At the HSE06 + spin-orbit coupling level, the InP–Hg0.25Cd0.1875Mg0.5625S0.75Te0.25 heterointerface on a (110) InP substrate shows a VBO (InP − Hg0.25Cd0.1875Mg0.5625S0.75Te0.25) of 0.352 eV, a calculated E_g(InP) of 1.38 eV and a calculated E_g(Hg0.25Cd0.1875Mg0.5625S0.75Te0.25) of 1.72 eV.